| crystal | space group | case | method | energy relative to the unstrained cell [meV/atom] | mean in-plane stress, positive in tension [GPa] |
|---|---|---|---|---|---|
| GaAlSb2 | P3m1 | +2% biaxial strain in the (11-20) plane | GGA-PBEsol | 7.595 | 2.077 |